Simulation summary

CsLaPbF6 (space group P31c) (P3 ordering, 100% unlike pairs) was studied in CAM-B3LYP (remark: doubtful: it includes the strain energy of another functional's geometry), where its energy relative to the P3 order with 60% unlike pairs equals 11.06 meV/atom.